Simulation summary

At the LAK level, AlGaBi2V4O16 (P1) (remark: doubtful) shows a hole mass (harmonic mean over directions) of 1.628 m_e.
According to GGA-PBEsol, FePd2Ni5 (C2/m) has a volume of 11.8 Å³ per atom.
According to GGA-PBEsol, a (11-20)-oriented La6Co2Pd surface (P-31m, No. 162) (slab thickness = 10.4 Å) has a density of states within about 0.2 eV of the Fermi level of 1.090 states/eV per atom.
At the r²SCAN level, a (100)-oriented Mg2Y2Cu surface (Ibam, No. 72) (slab thickness = 12.7 Å) shows a mean distance to the nearest neighbour of 2.838 Å, a distance between the film's outermost nuclei of 11.57 Å and a shortest distance between two atoms of 2.717 Å.
According to r²SCAN, a (001)-oriented ScPdGa surface (Pnma, No. 62) (slab thickness = 7.5 Å) has a density of states within about 0.2 eV of the Fermi level of 0.719 states/eV per atom.
According to HSE06, a Bi substitutional on Se (BiSe) (site 1 of 5) in a sheet of NbW4S5Se5 (sublattice concentration 1/10) (remark: doubtful) has a work function of 5.19 eV.
At the r²SCAN+D3(BJ) level, BaP2O4H4 (P2/c) shows a lattice constant a of 8.071 Å, a lattice constant b of 6.117 Å and a lattice constant c of 6.257 Å.
According to HSE06, a (001)-oriented rock-salt thorium monocarbide surface (Fm-3m, No. 225) (slab thickness = 7.9 Å) has a work function of 3.02 eV.
According to vdW-DF-cx, a neutral Te-on-Se antisite (site 1 of 3) in Nb2Se3Te (P-6m2) (36-atom cell, from the pure elements) (remark: doubtful: it includes the strain energy of another functional's geometry) has a defect formation energy of 0.70 eV.
At the r²SCAN level, the (101) surface of Sc3Ru2Au (P4/mmm) (12.3 Å film) shows a density of states within about 0.2 eV of the Fermi level of 0.499 states/eV per atom.
At the LDA level, the (100) surface of Ni4InSn6 (I-42m) (10.1 Å film) shows a work function of 4.61 eV.
According to r²SCAN+rVV10, a (10-10)-oriented Y3CoAl3Sn2 surface (P-62m, No. 189) (slab thickness = 18.6 Å) has a surface energy of 1.23 J/m².
At the optPBE-vdW level, the (0001) surface of Mg8Ag6Sn (R-3) (11.2 Å film) (remark: doubtful: it includes the strain energy of another functional's geometry) shows a surface energy of 0.80 J/m².
According to GGA-PBEsol, a (100)-oriented CoTi2Si2 surface (P4/mbm, No. 127) (slab thickness = 11.8 Å) has a work function of 4.08 eV.
At the r²SCAN level, Fr2MgH4 (I4/mmm, No. 139) shows a lattice constant a of 4.350 Å and a lattice constant c of 15.23 Å.
According to r²SCAN, a neutral Zr vacancy (site 3 of 8) in Zr7As4 (P-1) (44-atom cell) has a mean outward shift of the defect site's first shell of neighbours of 0.020 Å and a largest shift of a host atom of 0.103 Å.
According to r²SCAN, the (110) surface of Mg3Y2 (P4/mmm) (5.3 Å film) has a surface energy of 0.93 J/m².
At the PET-OMat-S (machine-learned potential) level, a (10-10)-oriented LaNi2In surface (P63/mmc, No. 194) (slab thickness = 11.5 Å) shows a surface energy of 1.28 J/m².
At the GGA-PBEsol level, a (001)-oriented Ni3GeSi2 surface (P21/m, No. 11) (slab thickness = 7.9 Å) shows a work function of 4.70 eV.
At the r²SCAN level, a neutral vacancy on the In sublattice (VIn) in ordered In0.5Ga0.25Al0.25As (P-4m2, No. 115) (supercell size: 32 atoms) shows a mean outward shift of the defect site's first shell of neighbours of -0.255 Å and a largest shift of a host atom of 0.266 Å.
According to r²SCAN, a (100)-oriented SrAu2ZnSn surface (I-4m2, No. 119) (slab thickness = 4.4 Å) has a surface energy of 0.83 J/m².
At the r²SCAN level, CrCo5 (Pm, No. 6) (remark: doubtful) shows a density of states within about 0.4 eV of the Fermi level of 0.912 states/eV per atom, a spin polarisation near the Fermi level of -42.87 % and a largest spin moment on one atom of 2.237 μB.
According to r²SCAN, a (100)-oriented YbCu2Si2 surface (I4/mmm, No. 139) (slab thickness = 3.9 Å) (remark: doubtful) has a density of states within about 0.2 eV of the Fermi level of 1.658 states/eV per atom.
At the GGA-PBEsol level, a Pt substitutional on Cu (PtCu) (site 1 of 3) in Mg2HfCu9 (R-3m, No. 166) (sublattice concentration 1/36) shows a density of states within about 0.4 eV of the Fermi level of 0.494 states/eV per atom.